{"formula": "a-InGaZnO4 at a low density of 5.24 g/cm³", "case": "O vacancy (charge +1; the missing O was bonded to 2 Ga and 1 Zn; nearest metals Ga at 1.8 Å, Ga at 1.8 Å, Zn at 2.2 Å, Ga at 3.2 Å and In at 3.4 Å)", "xc": "HSE06 hybrid DFT", "remark": "not checked against measurements; a learned potential made the glass", "energy with respect to the mean of the two adjacent charge states (positive means this state is never stable) [eV]": 0.82}